[LDA (VWN)] potassium yttrium lutetium telluride K₃Y₂LuTe₆ in #12 (remark: doubtful: it includes the strain energy of another functional's geometry): mixing enthalpy with respect to R-3m KLuTe₂ and R-3m KYTe₂ = 0.614 meV atom⁻¹